When Au substituting for Si near the interface between Si4O5N2 and Si(001) (3.4 Å deep in Si, measured from interface 1) is calculated with DFT-HSE06 (remark: one site in one model), the +1/0 trap level above the silicon valence band edge is 0.11 eV and the 0/-1 trap level above the silicon valence band edge is 0.51 eV.